DFT results

Mg2LaTaSe6 [R-3] by GAM → me* 0.60 m₀
LuNbN2 [No. 194] by r²SCAN (remark: doubtful) → me* 0.33 m₀
SrZnO2 [P3121] by GGA-PBEsol → me* 0.36 m₀
GaAl5Sb5As [No. 8] by HSE06 → me* 0.20 m₀
Ba2Sc2Ag2Te5Se [No. 38] by r²SCAN → me* 0.64 m₀
MgPtO3 [No. 161] by optB86b-vdW → me* 2.02 m₀
ordered AlAs0.25Sb0.75 [No. 115] by HLE17 → me* 0.12 m₀
ZnSiN2 [P3m1] by AM05 → me* 0.24 m₀
KRhS2 [P-3m1] by r²SCAN → me* 0.46 m₀
InAl3P3Sb [No. 156] by r²SCAN (remark: doubtful) → me* 0.35 m₀
ordered Zn0.5Cd0.5I2 [No. 17] by r²SCAN → me* 0.39 m₀
Cd3HgS2Se2 [R3m] by HISS → me* 0.12 m₀